Calculated properties

Task: estimate the r2SCAN+rVV10 shifted to the HSE06 gap result for Zn₃Si₄O₁₂H₂ [P1̄, no. 2].
Answer: refractive index at 589 nm (perpendicular to the ab plane) 1.64, refractive index at 589 nm (at 22° from b) 1.65 and refractive index at 589 nm (at 52° from a) 1.65

Q: What does r2SCAN meta-GGA give for NiMoP [P6̄2m, no. 189]?
A: The interband ε2 (3 eV) is 19 and the interband ε2 (5 eV) is 10.

Task: estimate the r2SCAN meta-GGA result for Cu₂Zr₂Si₃ [Cmcm, no. 63].
Answer: nearest neighbours (Si–Si) 2.30 Å, nearest neighbours (Cu–Si) 2.31 Å and nearest neighbours (Zr–Si) 2.73 Å

Task: estimate the r2SCAN+U result for WNi₂ZnO₆ [R3, no. 146].
Answer: field gradient Vzz (Zn) 8.76 ×10²¹ V/m², field gradient's asymmetry (Zn) 0.00, quadrupole coupling size (Zn) 25.9 MHz, highest NQR line (Zn) 7.76 MHz, field gradient Vzz (W) 13.2 ×10²¹ V/m² and field gradient's asymmetry (W) 0.00

Task: estimate the r2SCAN meta-GGA result for Au8InSb4 [P-1].
Answer: mean Bader charge (Au) -0.33 e, mean Bader charge (In) 0.80 e and mean Bader charge (Sb) 0.46 e

Task: estimate the r2SCAN meta-GGA result for Zr₄CoS₈ [C2/m, no. 12].
Answer: volume 20.5 Å³/atom

Q: What does r2SCAN+U give for Co₃SnP₄O₁₆ [Pm, no. 6]?
A: The shear modulus is 50.7 GPa, the Young's modulus is 119 GPa, the Poisson ratio is 0.18, the density is 4.07 g/cm³, the hydrostatic bulk modulus is 60.9 GPa and the universal anisotropy index is 0.25.

Q: What does r2SCAN meta-GGA give for MgPt3B [R-3m]?
A: The volume is 14.6 Å³/atom.

Task: estimate the r2SCAN+rVV10 result for CdSrGeS₄ [Ama2, no. 40].
Answer: shear modulus 22.4 GPa, Young's modulus 57.0 GPa, Poisson ratio 0.27, density 3.92 g/cm³, hydrostatic bulk modulus 40.4 GPa and universal anisotropy index 0.35
Measurements on it find a density of 3.908 g/cm³ (orthorhombic, X-ray density).

Task: estimate the r2SCAN meta-GGA result for TlMnCrS3 [P21/m].
Answer: formation energy -0.91 eV/atom

Q: What does r2SCAN meta-GGA give for Ba8In2Ga [C2/m]?
A: The nearest neighbours (Ba–Ga) is 3.50 Å and the nearest neighbours (Ba–In) is 3.53 Å.

Task: estimate the r2SCAN meta-GGA result for V3Cr3Ge2 [R32].
Answer: bulk modulus 116 GPa

Q: What does r2SCAN meta-GGA give for Ni₅ZrP₂ [Immm, no. 71]?
A: The width of hyperbolic range is 0.00 eV and the mean interband ε2 from 800 to 2500 nm is 35.

Q: What does r2SCAN+rVV10 give for K2MgSnTe4 [I-42m]?
A: The electron effective mass is 0.41 m_e.

Task: estimate the r2SCAN+rVV10 result for K2YP2S7 [C2].
Answer: field gradient Vzz (Y) -5.31 ×10²¹ V/m² and field gradient's asymmetry (Y) 0.47

Task: estimate the r2SCAN+rVV10 result for Ba7Bi3O2 [I4/mmm].
Answer: formation energy -1.73 eV/atom